{"compound": "Pd5CuAl4", "space_group": "P4/mmm", "method": "DFT-r2SCAN", "mean Pd Bader volume [Å^3]": 20.5, "mean Cu Bader volume [Å^3]": 11.5, "mean Al Bader volume [Å^3]": 6.4}
{"compound": "B4Ga3Pt9", "space_group": "P-62c, no. 190", "method": "DFT-r2SCAN", "mean Pt Bader volume [Å^3]": 17.4, "mean Ga Bader volume [Å^3]": 11.3, "mean B Bader volume [Å^3]": 6.4}
{"compound": "CoCu2O6Se", "space_group": "C2/c, no. 15", "method": "r2SCAN+U", "mean Cu Bader volume [Å^3]": 10.3, "mean Co Bader volume [Å^3]": 8.7, "mean Se Bader volume [Å^3]": 6.7, "mean O Bader volume [Å^3]": 11.4}
{"compound": "Au3Ba6Ni", "space_group": "P21/c, no. 14", "method": "DFT-r2SCAN", "mean Ba Bader volume [Å^3]": 36.0, "mean Ni Bader volume [Å^3]": 36.6, "mean Au Bader volume [Å^3]": 48.3}
{"compound": "I3InTl2", "space_group": "Immm, no. 71", "method": "r2SCAN+rVV10", "mean Tl Bader volume [Å^3]": 33.6, "mean In Bader volume [Å^3]": 32.4, "mean I Bader volume [Å^3]": 50.0}
{"compound": "FeAlIrO6", "space_group": "P-31c", "method": "r2SCAN+U", "mean Fe Bader volume [Å^3]": 7.8, "mean Al Bader volume [Å^3]": 3.1, "mean Ir Bader volume [Å^3]": 10.4, "mean O Bader volume [Å^3]": 11.4}
{"compound": "Br6GeHf", "space_group": "C2/m, no. 12", "method": "r2SCAN+rVV10", "mean Hf Bader volume [Å^3]": 12.6, "mean Ge Bader volume [Å^3]": 17.1, "mean Br Bader volume [Å^3]": 35.5}
{"compound": "RbNaSnO3", "space_group": "C2/c", "method": "DFT-r2SCAN", "mean Rb Bader volume [Å^3]": 24.9, "mean Na Bader volume [Å^3]": 8.6, "mean Sn Bader volume [Å^3]": 12.1, "mean O Bader volume [Å^3]": 17.4}
{"compound": "GeRh5Zr2", "space_group": "Pbam, no. 55", "method": "DFT-r2SCAN", "mean Zr Bader volume [Å^3]": 11.8, "mean Rh Bader volume [Å^3]": 16.9, "mean Ge Bader volume [Å^3]": 13.9}
{"compound": "AgAs2AuBa2", "space_group": "P-6m2, no. 187", "method": "r2SCAN+rVV10", "mean Ba Bader volume [Å^3]": 26.4, "mean Ag Bader volume [Å^3]": 24.0, "mean Au Bader volume [Å^3]": 27.6, "mean As Bader volume [Å^3]": 29.2}
{"compound": "Mo3O12Y2", "space_group": "Pba2, no. 32", "method": "DFT-r2SCAN", "mean Y Bader volume [Å^3]": 12.7, "mean Mo Bader volume [Å^3]": 11.4, "mean O Bader volume [Å^3]": 17.5}
{"compound": "CoGe2La2Ru", "space_group": "P-4m2, no. 115", "method": "DFT-r2SCAN", "mean La Bader volume [Å^3]": 25.6, "mean Co Bader volume [Å^3]": 13.8, "mean Ru Bader volume [Å^3]": 18.2, "mean Ge Bader volume [Å^3]": 22.4}
{"compound": "Ca2Mg2Y", "space_group": "Cmmm, no. 65", "method": "DFT-r2SCAN", "mean Ca Bader volume [Å^3]": 26.6, "mean Y Bader volume [Å^3]": 25.1, "mean Mg Bader volume [Å^3]": 42.9}
{"compound": "MgCo2Ga", "space_group": "P4/mmm", "method": "DFT-r2SCAN", "mean Mg Bader volume [Å^3]": 5.3, "mean Co Bader volume [Å^3]": 17.0, "mean Ga Bader volume [Å^3]": 13.1}
{"compound": "Sc4Bi2O", "space_group": "I4/mmm", "method": "DFT-r2SCAN", "mean Sc Bader volume [Å^3]": 13.1, "mean Bi Bader volume [Å^3]": 41.0, "mean O Bader volume [Å^3]": 13.4}
{"compound": "Hf2NPtV", "space_group": "P4/mmm, no. 123", "method": "DFT-r2SCAN", "mean Hf Bader volume [Å^3]": 12.9, "mean V Bader volume [Å^3]": 11.3, "mean Pt Bader volume [Å^3]": 28.1, "mean N Bader volume [Å^3]": 10.7}
{"compound": "Sr2Pd3Bi4", "space_group": "Fmmm", "method": "r2SCAN+rVV10", "mean Sr Bader volume [Å^3]": 20.9, "mean Pd Bader volume [Å^3]": 22.4, "mean Bi Bader volume [Å^3]": 32.6}
{"compound": "NaCaCrCl6", "space_group": "P-31c", "method": "r2SCAN+U+rVV10", "mean Na Bader volume [Å^3]": 9.5, "mean Ca Bader volume [Å^3]": 13.0, "mean Cr Bader volume [Å^3]": 9.2, "mean Cl Bader volume [Å^3]": 31.0}
{"compound": "Pt6InSn", "space_group": "P4/mmm", "method": "DFT-r2SCAN", "mean Pt Bader volume [Å^3]": 17.3, "mean In Bader volume [Å^3]": 12.8, "mean Sn Bader volume [Å^3]": 13.4}
{"compound": "Mg2Pt3Si2", "space_group": "R3m, no. 160", "method": "DFT-r2SCAN", "mean Mg Bader volume [Å^3]": 5.1, "mean Pt Bader volume [Å^3]": 23.2, "mean Si Bader volume [Å^3]": 14.9}
{"compound": "Ca3Rh2Si4", "space_group": "C2/m", "method": "DFT-r2SCAN", "mean Ca Bader volume [Å^3]": 13.7, "mean Rh Bader volume [Å^3]": 23.4, "mean Si Bader volume [Å^3]": 22.1}
{"compound": "CdCsLaTe3", "space_group": "Cmcm, no. 63", "method": "r2SCAN+rVV10", "mean Cs Bader volume [Å^3]": 40.0, "mean La Bader volume [Å^3]": 23.4, "mean Cd Bader volume [Å^3]": 23.1, "mean Te Bader volume [Å^3]": 49.8}
{"compound": "AsBaFRh", "space_group": "P4/nmm, no. 129", "method": "DFT-r2SCAN", "mean Ba Bader volume [Å^3]": 24.6, "mean Rh Bader volume [Å^3]": 19.0, "mean As Bader volume [Å^3]": 24.1, "mean F Bader volume [Å^3]": 14.9}
{"compound": "K2Hf(AsO4)2", "space_group": "P-3", "method": "DFT-r2SCAN", "mean K Bader volume [Å^3]": 20.7, "mean Hf Bader volume [Å^3]": 9.9, "mean As Bader volume [Å^3]": 7.6, "mean O Bader volume [Å^3]": 17.2}